DFT results

tetragonal Heusler CoRh2Sb
functional: HSE06
remark: doubtful: it includes the strain energy of another functional's geometry
ΔEf: -0.60 eV per atom